First-principles data

Compound & Functional & Remark & Result \\
\hline
non-crystalline SiO$_2$–K$_2$O (83 mol% SiO$_2$, 17 mol% K$_2$O) & r²SCAN & a learned potential made the glass & static dielectric constant 5.72 \\
amorphous Si69Al31 oxynitride with 12% N & HSE06 & a learned potential made the glass & theoretical band gap E$_g$ including band-tail states 4.95 eV \\
non-crystalline Te$_{90}$Si$_{10}$ & r²SCAN+rVV10 & a learned potential made the glass & mass per unit volume 5.342 g/cm^3; Young modulus 17.9 GPa; mean coordination 2.36; E$_{form}$ 0.0931 eV/atom \\
non-crystalline HfO$_2$–SrO (62 mol% HfO$_2$, 38 mol% SrO) & r²SCAN+rVV10 & a learned potential made the glass & mass per unit volume 7.380 g/cm^3; Young modulus 97.0 GPa; average cation CN 6.32; average nearest-neighbor bond length 2.289 Å; E$_{form}$ -3.59 eV/atom \\
non-crystalline As$_5$Sb$_{25}$Te$_{45}$S$_{25}$ (at.%) & r²SCAN with HSE06's shift & a learned potential made the glass & n at 1550 nm 4.392 \\
non-crystalline ZnO–SnO$_2$–In$_2$O$_3$–WO$_3$ (40 mol% ZnO, 34.4 mol% SnO$_2$, 11.1 mol% In$_2$O$_3$, 14.4 mol% WO$_3$) & r²SCAN+rVV10 & a learned potential made the glass & mass per unit volume 6.532 g/cm^3; Young modulus 104 GPa; average cation CN 5.30; average nearest-neighbor bond length 2.039 Å; E$_{form}$ -1.81 eV/atom \\
non-crystalline In$_2$O$_3$–HfO$_2$ (78.6 mol% In$_2$O$_3$, 21.4 mol% HfO$_2$) & r²SCAN with HSE06's shift & a learned potential made the glass & n at 633 nm 2.112 \\
amorphous Hf69Sc31 oxynitride with 23% N & r²SCAN & a learned potential made the glass & static dielectric constant 22.2 \\
non-crystalline In$_2$O$_3$–Ga$_2$O$_3$–ZnO–HfO$_2$ (46.7 mol% In$_2$O$_3$, 17.2 mol% Ga$_2$O$_3$, 21.3 mol% ZnO, 14.8 mol% HfO$_2$) & r²SCAN & a learned potential made the glass & static dielectric constant 16.1 \\
amorphous Ni43Fe30B20Ga7 & r²SCAN & a learned potential made the glass & mass per unit volume 7.924 g/cm^3; mean coordination 12.0; average nearest-neighbor bond length 2.430 Å; E$_{form}$ -0.0718 eV/atom \\
non-crystalline In$_2$O$_3$–ZnO–SnO$_2$–ZrO$_2$ (27.4 mol% In$_2$O$_3$, 38.2 mol% ZnO, 17.8 mol% SnO$_2$, 16.6 mol% ZrO$_2$) & r²SCAN with HSE06's shift & a learned potential made the glass & n at 633 nm 2.100 \\
amorphous Ge34As28Se38 & r²SCAN & a learned potential made the glass & static dielectric constant 15.7 \\
amorphous Zr78Hf22 oxide & r²SCAN+rVV10 & a learned potential made the glass & mass per unit volume 6.615 g/cm^3; Young modulus 153 GPa; average cation CN 6.80; average nearest-neighbor bond length 2.138 Å; E$_{form}$ -3.69 eV/atom \\
amorphous Si79Al21 oxynitride with 25% N & r²SCAN+rVV10 & a learned potential made the glass & mass per unit volume 2.534 g/cm^3; Young modulus 103 GPa; average cation CN 3.99; average nearest-neighbor bond length 1.684 Å; E$_{form}$ -2.43 eV/atom \\
amorphous Ti60Zr25Al15 oxide & r²SCAN & a learned potential made the glass & static dielectric constant 26.3 \\
non-crystalline SnO$_2$–GeO$_2$–ZnO (50 mol% SnO$_2$, 28 mol% GeO$_2$, 22 mol% ZnO) & r²SCAN with HSE06's shift & a learned potential made the glass & n at 633 nm 1.975 \\